- rock-salt MgS (No. 225), temperature: 300, bands: hse06, carriers: holes, doping: 19: strained cells' stresses (r²SCAN+rVV10) P-wave modulus (AMSET input) 162 GPa
- 15R-ZnS (R3m): strained cells' stresses (r²SCAN+rVV10) P-wave modulus (AMSET input) 128 GPa
- CuAu-ordered Ga0.5Al0.5As (No. 115): strained cells' stresses (r²SCAN+rVV10) P-wave modulus (AMSET input) 138 GPa
- monoclinic ordered AgGaTe1.5S0.5 (No. 5): strained cells' stresses (r²SCAN+rVV10) P-wave modulus (AMSET input) 72 GPa
- monoclinic ordered AgGaTe0.5S1.5 (No. 5): strained cells' stresses (r²SCAN) P-wave modulus (AMSET input) 83 GPa
- MgZnS2 (Pna21), temperature: 300, bands: hse06, carriers: holes, doping: 19: strained cells' stresses (r²SCAN+rVV10) P-wave modulus (AMSET input) 104 GPa
- orthorhombic Sr3CeS7 (No. 44): strained cells' stresses (r²SCAN+rVV10) P-wave modulus (AMSET input) 89 GPa
- monoclinic BaIn2As2 (No. 10), temperature: 300, bands: hse06, carriers: electrons, doping: 18: strained cells' stresses (r²SCAN) P-wave modulus (AMSET input) 84 GPa
- trigonal Mg3SeS2 (No. 164), temperature: 600, bands: hse06, carriers: holes, doping: 19: strained cells' stresses (r²SCAN) P-wave modulus (AMSET input) 146 GPa
- orthorhombic Cu2MgSiSe4 (No. 31): strained cells' stresses (r²SCAN+rVV10) P-wave modulus (AMSET input) 101 GPa
- Sr3Ga2P4 (C2/c): strained cells' stresses (r²SCAN+U) P-wave modulus (AMSET input) 96 GPa
- monoclinic CsSbS2 (No. 14): strained cells' stresses (r²SCAN+rVV10) P-wave modulus (AMSET input) 34 GPa